DFT results

Task: estimate the HISS+SOC result for the (100) surface of Al5P4Sb (I-4) (17.7 Å film).
Answer: EA 4.2 eV

Q: What does r²SCAN+D3(BJ) give for the (110) surface of RbLiZnO2 (C2/m) (12.7 Å film)?
A: The EA is 1.3 eV.

Q: What does hybrid DFT (HSE06) give for potassium dititanate (010) (C2/m, No. 12) (3.8 Å film)?
A: The EA is 0.8 eV.

Q: What does HISS give for Na$_{2}$LiCoH$_{6}$ (11-20) (P-3m1, No. 164) (7.5 Å film)?
A: The EA is 2.3 eV.

Q: What does r²SCAN+rVV10 give for inverse trirutile Cr$_{2}$TeO$_{6}$ (001) (13.7 Å film)?
A: The EA is 6.0 eV.

Q: What does hybrid DFT (HSE06) give for GaAl$_{4}$As$_{2}$Sb$_{3}$ (010) (Cm, No. 8) (6.3 Å film)?
A: The EA is 4.7 eV.

Task: estimate the HSEsol+SOC result for the (110) surface of NaTl2AlF6 (Fm-3m) (8.8 Å film).
Answer: EA 2.6 eV

Q: What does HSE12s give for Sr$_{2}$AuBi (110) (Fm-3m, No. 225) (8.3 Å film)?
A: The EA is 3.1 eV.

Task: estimate the hybrid DFT (HSE06) result for PdAsO$_{4}$ (110) (I4$_{1}$md, No. 109) (9.2 Å film) (remark: doubtful).
Answer: EA 7.8 eV

Task: estimate the HISS result for BeZnGe$_{2}$As$_{4}$ (100) (I-4, No. 82) (11.0 Å film).
Answer: EA 4.2 eV

Task: estimate the DFT (PBEsol) result for InAl$_{3}$P$_{2}$Sb$_{2}$ (11-20) (P3m1, No. 156) (4.2 Å film).
Answer: EA 3.8 eV

Q: What does MS0 give for a Te atom occupying a Se lattice site in a sheet of ordered HfS$_{1.5}$Se$_{0.5}$ (1 in 6)?
A: The EA is 5.1 eV.

Task: estimate the r²SCAN+D4 result for AgBi$_{2}$S$_{3}$F (010) (P2$_{1}$/m, No. 11) (3.9 Å film).
Answer: EA 3.7 eV

Q: What does rSCAN give for Ag$_{2}$TlAsS$_{4}$ (001) (I222, No. 23) (12.1 Å film)?
A: The EA is 4.2 eV.

Task: estimate the DFT (LDA) result for thallium gallium selenide (100) (I4/mcm, No. 140) (8.0 Å film).
Answer: EA 5.3 eV

Task: estimate the hybrid DFT (HSE06) result for CuGa$_{2}$AsTe$_{2}$ (100) (I-4m2, No. 119) (8.3 Å film).
Answer: EA 3.8 eV

Task: estimate the r²SCAN+SOC result for Cs$_{2}$PdH$_{2}$ (001) (Pnnm, No. 58) (16.3 Å film).
Answer: EA 0.9 eV

Task: estimate the DFT (r2SCAN) result for RbKNaSb (110) (F-43m, No. 216) (8.6 Å film).
Answer: EA 1.6 eV

Q: What does r²SCAN+D3(BJ)-ATM give for Ca$_{2}$AlBiO$_{6}$ (010) (P2$_{1}$/c, No. 14) (8.4 Å film)?
A: The EA is 5.2 eV.

Task: estimate the HSEsol result for Ca$_{2}$SnSe$_{4}$ (010) (Pbam, No. 55) (17.5 Å film).
Answer: EA 4.5 eV

Task: estimate the hybrid DFT (HSE06) result for Ba$_{2}$SnTe$_{3}$ (001) (C2/c, No. 15) (9.0 Å film).
Answer: EA 1.9 eV

Task: estimate the TASK result for an isolated sheet of LaH$_{2}$Cl (R-3m, No. 166) (2 layers).
Answer: EA 3.2 eV

Task: estimate the r²SCAN+rVV10 result for KCrSeTe (11-20) (R3m, No. 160) (7.9 Å film).
Answer: EA 3.7 eV

Task: estimate the hybrid DFT (HSE06) result for Ca$_{2}$AsH (001) (P4/nmm, No. 129) (8.1 Å film).
Answer: EA 1.3 eV

Task: estimate the r²SCAN+D4 result for an isolated sheet of ordered InTe$_{0.5}$Se$_{0.5}$ (Cm, No. 8) (2 layers) (remark: doubtful).
Answer: EA 4.0 eV

Task: estimate the HSEsol result for B$_{2}$CS (110) (I-42d, No. 122) (7.3 Å film).
Answer: EA 4.1 eV

Task: estimate the r²SCAN+D3(BJ) result for an isolated sheet of 3R-tungsten(IV) sulfide (R3m, No. 160) (3 layers) (remark: doubtful).
Answer: EA 4.0 eV

Task: estimate the HSEsol+SOC result for lutetium orthotantalate (110) (C2/m, No. 12) (11.3 Å film).
Answer: EA 2.0 eV

Q: What does DFT (r2SCAN) give for an isolated sheet of ordered GaSe$_{0.5}$S$_{0.5}$?
A: The EA is 3.7 eV.

Q: What does DFT (r2SCAN) give for ordered AlAs$_{0.6}$Sb$_{0.4}$ (11-20) (R3m, No. 160) (4.1 Å film)?
A: The EA is 3.6 eV.

Q: What does hybrid DFT (HSE06) give for the (11-20) surface of Rb2YScS4 (P-3m1) (9.8 Å film)?
A: The EA is 1.8 eV.

Task: estimate the rVV10 result for a sheet of AgS2 (Fmmm) (1 layer).
Answer: EA 5.2 eV